DFT-PBE predicts that Pb2GaNbO6 (space group P4/mmm) (remark: doubtful: it includes the strain energy of another functional's geometry) has an E_form of -1.84 eV atom⁻¹.

SevenNet-0 (machine-learned potential) predicts that ordered In₀.₅GaAl₀.₅O₃ (space group R3) has an E_form of -2.05 eV atom⁻¹.

DFT-PBEsol predicts that ordered Sc₀.₅Al₀.₂₅In₀.₂₅N (space group C2) has an E_form of -1.24 eV atom⁻¹.

PBE+D3(BJ) gives ReTi₃S₈ (space group P-6m2) an E_form of -1.07 eV atom⁻¹.

DFT (LDA) predicts that SrMg2N2 (space group P4mm) (remark: doubtful: it includes the strain energy of another functional's geometry) has an E_form of -0.90 eV atom⁻¹.

optB88-vdW predicts that NbRu2Al (space group Fm-3m) has an E_form of -0.63 eV atom⁻¹.

DFT-PBE gives MgDy2Ni2 (space group P4/mbm) an E_form of -0.39 eV atom⁻¹.

PET-MAD-S 1.6 (machine-learned potential) predicts that Hf2TiNbN4 (space group Imma) (Imma order with 62% unlike pairs) has an E_form of -1.73 eV atom⁻¹.

DFT-PBEsol gives SnZrSr₂O₆ (space group Amm2) an E_form of -2.83 eV atom⁻¹.

DFT-PBEsol gives Zr₃Si₃N₈ (space group P-6) an E_form of -1.16 eV atom⁻¹.

RPBE predicts that PdPt₃Ge₄ (space group Pm) (remark: doubtful: it includes the strain energy of another functional's geometry) has an E_form of -0.37 eV atom⁻¹.

DFT-r2SCAN predicts that ordered ReS₁.₅Te₀.₅ (space group P3m1) (remark: doubtful: it includes the strain energy of another functional's geometry) has an E_form of -0.21 eV atom⁻¹.

DFT-PBEsol predicts that Al₃La₃N₂O₆ (space group Cm) has an E_form of -2.65 eV atom⁻¹.

rev-vdW-DF2 predicts that MoTiS₄ (space group P-6m2) has an E_form of -1.24 eV atom⁻¹.

DFT-PBE predicts that an ultrathin sheet of Ga₂ScLi₃S₆ (remark: doubtful: it includes the strain energy of another functional's geometry) has an E_form of -1.03 eV atom⁻¹.

DFT (LDA) predicts that PdPtSi₂ (space group Pmn2₁) (remark: doubtful: it includes the strain energy of another functional's geometry) has an E_form of -0.68 eV atom⁻¹.

PBE+D3(BJ) predicts that SnVS₂Se₂ (space group P-3m1) has an E_form of -0.52 eV atom⁻¹.

PET-OMAD-S (machine-learned potential) gives Ag₆CS (space group P-6m2) an E_form of 0.68 eV atom⁻¹.

PBE+U gives MnAgSi₃O₈ (space group Pc) an E_form of -2.60 eV atom⁻¹.

AM05 gives WTiCSi (space group R3m) (remark: doubtful: it includes the strain energy of another functional's geometry) an E_form of -0.40 eV atom⁻¹.

RPBE predicts that MoW₂O₉ (space group P4/mmm) (remark: doubtful: it includes the strain energy of another functional's geometry) has an E_form of -1.87 eV atom⁻¹.

vdW-DF-cx gives TiGe3O8 (space group Immm) (remark: doubtful: it includes the strain energy of another functional's geometry) an E_form of -2.07 eV atom⁻¹.

DFT (LDA) predicts that Cd₂Ca (space group I4/mmm) has an E_form of -0.31 eV atom⁻¹.

In experiments on ZnS (phase not stated), the formation enthalpy is -206 kJ/mol (298 K). SevenNet-l3i5 (machine-learned potential) gives 2H-ZnS (started as wurtzite) an E_form of -0.81 eV atom⁻¹.